Task: estimate the HSE06 result for the (110) surface of TaW2Mo8 in C2/m (4.1 Å film).
Answer: work function 4.09 eV